First-principles data

cubic YCuO3 (Pm-3m)
functional: SevenNet-0 (machine-learned potential)
isotropic shear modulus μ (Hill approximation): 81.86 GPa
VRH Young's modulus: 214.5 GPa
elastic tensor component C11: 330.2 GPa
elastic tensor component C12: 117.7 GPa
elastic tensor component C44: 68.69 GPa
Poisson's ratio from the Hill-averaged bulk and shear moduli: 0.310

tetragonal NbPSe (P4/nmm)
functional: PET-OMat-S (machine-learned potential)
isotropic shear modulus μ (Hill approximation): 35.18 GPa
VRH Young's modulus: 87.29 GPa
elastic tensor component C11: 155.2 GPa
elastic tensor component C12: 55.70 GPa
elastic tensor component C13: 22.61 GPa
elastic tensor component C33: 60.37 GPa

Cd2Zn5S7 (R3m)
functional: Stillinger-Weber (force field)
isotropic shear modulus μ (Hill approximation): 32.82 GPa
VRH Young's modulus: 86.81 GPa
elastic tensor component C11: 132.3 GPa
elastic tensor component C12: 57.29 GPa
elastic tensor component C13: 56.14 GPa
elastic tensor component C33: 130.5 GPa

tetragonal Zr4TaC5 (I4/m)
functional: PET-OMAD-S (machine-learned potential)
isotropic shear modulus μ (Hill approximation): 155.0 GPa
VRH Young's modulus: 379.7 GPa
elastic tensor component C11: 488.8 GPa
elastic tensor component C12: 117.6 GPa
elastic tensor component C13: 83.50 GPa
elastic tensor component C33: 524.1 GPa

La3Cu (Imm2)
functional: PET-OMat-S (machine-learned potential)
isotropic shear modulus μ (Hill approximation): 9.47 GPa
VRH Young's modulus: 25.61 GPa
energy difference ΔE with respect to the Cmcm phase: 56.33 meV/atom
Poisson's ratio from the Hill-averaged bulk and shear moduli: 0.353
aggregate compressional wave velocity V_P: 2.526 km/s
polycrystalline transverse sound velocity: 1.205 km/s

monoclinic ScInAl2N4 (C2/m)
functional: PET-OMat-S (machine-learned potential)
isotropic shear modulus μ (Hill approximation): 132.1 GPa
VRH Young's modulus: 324.6 GPa
Poisson's ratio from the Hill-averaged bulk and shear moduli: 0.228
aggregate compressional wave velocity V_P: 8.314 km/s
polycrystalline transverse sound velocity: 4.933 km/s
Θ_D (elastic): 747.2 K

cubic rhodium aluminide (RhAl) (P213), in the PdAl lattice
functional: PET-OMAD-S (machine-learned potential)
isotropic shear modulus μ (Hill approximation): 53.05 GPa
VRH Young's modulus: 142.0 GPa
elastic tensor component C11: 223.3 GPa
elastic tensor component C12: 108.2 GPa
elastic tensor component C44: 50.24 GPa
Poisson's ratio from the Hill-averaged bulk and shear moduli: 0.339

Rh3AgCu2Al2 (Pmmm)
functional: MACE-MPA-0 (machine-learned potential)
isotropic shear modulus μ (Hill approximation): 67.27 GPa
VRH Young's modulus: 178.0 GPa
Poisson's ratio from the Hill-averaged bulk and shear moduli: 0.323
aggregate compressional wave velocity V_P: 5.349 km/s
polycrystalline transverse sound velocity: 2.735 km/s
Θ_D (elastic): 380.4 K

tetragonal V4CrSe4 (I4/m)
functional: PET-OMat-S (machine-learned potential)
isotropic shear modulus μ (Hill approximation): 32.45 GPa
VRH Young's modulus: 81.35 GPa
elastic tensor component C11: 81.69 GPa
elastic tensor component C12: 58.25 GPa
elastic tensor component C13: 21.77 GPa
elastic tensor component C33: 128.5 GPa

Zr2VNiGe2 (P-4m2)
functional: GGA-PBEsol
isotropic shear modulus μ (Hill approximation): 77.69 GPa
VRH Young's modulus: 200.0 GPa
elastic tensor component C11: 227.9 GPa
elastic tensor component C12: 141.5 GPa
elastic tensor component C13: 97.50 GPa
elastic tensor component C33: 281.8 GPa

tetragonal Fe14MnCo (I4/mmm)
functional: MACE-MPA-0 (machine-learned potential)
isotropic shear modulus μ (Hill approximation): 92.14 GPa
VRH Young's modulus: 236.6 GPa
elastic tensor component C11: 259.1 GPa
elastic tensor component C12: 144.4 GPa
elastic tensor component C13: 143.3 GPa
elastic tensor component C33: 262.8 GPa

monoclinic Sc3Zn2Si4 (C2/m)
functional: SevenNet-l3i5 (machine-learned potential)
isotropic shear modulus μ (Hill approximation): 25.92 GPa
VRH Young's modulus: 70.83 GPa
Poisson's ratio from the Hill-averaged bulk and shear moduli: 0.366
aggregate compressional wave velocity V_P: 5.474 km/s
polycrystalline transverse sound velocity: 2.517 km/s
Θ_D (elastic): 328.1 K

tetragonal Pb4CdSeTe4 (I4/mmm)
functional: GGA-PBEsol
isotropic shear modulus μ (Hill approximation): 24.39 GPa
VRH Young's modulus: 61.70 GPa
elastic tensor component C11: 72.98 GPa
elastic tensor component C12: 44.77 GPa
elastic tensor component C13: 9.46 GPa

monoclinic Tl2PbBr4 (C2/m)
functional: PET-MAD-S 1.6 (machine-learned potential)
isotropic shear modulus μ (Hill approximation): 7.16 GPa
VRH Young's modulus: 17.99 GPa
Poisson's ratio from the Hill-averaged bulk and shear moduli: 0.256
aggregate compressional wave velocity V_P: 1.899 km/s
polycrystalline transverse sound velocity: 1.087 km/s
Θ_D (elastic): 108.3 K

monoclinic Nb2TaW6 (C2/m)
functional: PET-OMat-S (machine-learned potential)
isotropic shear modulus μ (Hill approximation): 92.27 GPa
VRH Young's modulus: 246.8 GPa
Poisson's ratio from the Hill-averaged bulk and shear moduli: 0.338
aggregate compressional wave velocity V_P: 4.823 km/s
polycrystalline transverse sound velocity: 2.388 km/s
Θ_D (elastic): 311.9 K

HfZrSbAs (P-3m1)
functional: PET-OMat-S (machine-learned potential)
isotropic shear modulus μ (Hill approximation): 56.66 GPa
VRH Young's modulus: 144.9 GPa
largest normal-mode wavenumber at the simulation cell's Brillouin-zone center: 255.1 1/cm
energy difference ΔE with respect to the P-6m2 ordered configuration: 0.916 meV/atom
Poisson's ratio from the Hill-averaged bulk and shear moduli: 0.279
aggregate compressional wave velocity V_P: 4.611 km/s